{"formula": "monoclinic AgZn2F6", "sg": "C2/m, No. 12", "xc": "r²SCAN", "distance to the next valence band of its spin [eV]": 0.29}
{"formula": "tetragonal MnFe2Ru", "sg": "I4/mmm, No. 139", "xc": "r²SCAN", "reflectance (450 nm) [%]": 65, "reflectance (550 nm) [%]": 62, "reflectance (633 nm) [%]": 58, "reflectance (650 nm) [%]": 58}
{"formula": "hexagonal Y3PtAl3Sn2", "sg": "P-62m, No. 189", "xc": "r²SCAN", "states at the Fermi level [per eV per atom]": 0.44}
{"formula": "trigonal EuBr2·6H2O", "sg": "P321, No. 150", "xc": "r2SCAN+rVV10", "magnetic moment [μB/atom]": 0.33}